Computed values

| Crystal | Space group | Case | Functional | Remark | Result |
|---|---|---|---|---|---|
| Mg2Rh3In | Cmmm, #65 | -0.75% uniaxial strain along [100] | PBEsol | - | density of states within about 0.2 eV of the Fermi level 0.405 states/eV per atom; energy relative to the unstrained cell 0.516 meV/atom; uniaxial stress, positive in tension -1.481 GPa |
| NbAg4 | I4/m | -2% biaxial strain in the (001) plane | LAK | - | density of states within about 0.2 eV of the Fermi level 0.806 states/eV per atom |
| Nb2Cr3Mo | R-3m, #166 | +0.5% biaxial strain in the (0001) plane | AM05 | - | density of states within about 0.2 eV of the Fermi level 1.227 states/eV per atom |
| Ag3Pt | I4/mmm, #139 | - | LDA | - | density of states within about 0.2 eV of the Fermi level 0.295 states/eV per atom; mean Fermi velocity 9.075 10⁵ m/s |
| CdCo3Al2 | P4/mmm, #123 | - | r2SCAN | - | density of states within about 0.2 eV of the Fermi level 0.392 states/eV per atom; Drude plasma energy (mean over directions) 3.853 eV; Drude plasma energy (in the basal plane) 4.118 eV; Drude plasma energy (along c) 3.257 eV; resistivity times mean free path, ρλ (mean over directions) 15.26 10⁻¹⁶ Ω m²; resistivity times mean free path, ρλ (in the basal plane) 13.08 10⁻¹⁶ Ω m² |
| TiWSi | P4/nmm | on the lattice of TiVSi | PBEsol | - | density of states within about 0.2 eV of the Fermi level 0.514 states/eV per atom |
| TiW4 | R-3m, #166 | on the lattice of TiTa4 | r²SCAN+SOC | - | density of states within about 0.2 eV of the Fermi level 0.611 states/eV per atom |
| AgBrCl | P2_1/m, #11 | +2% uniaxial strain along [010], other dimensions held | GFN1-xTB (tight binding) | doubtful: it relaxed to a cell whose proportions differ from the given one's by over 8% | density of states within about 0.2 eV of the Fermi level 0.843 states/eV per atom; energy relative to the unstrained cell 2.721 meV/atom; uniaxial stress, positive in tension 1.157 GPa |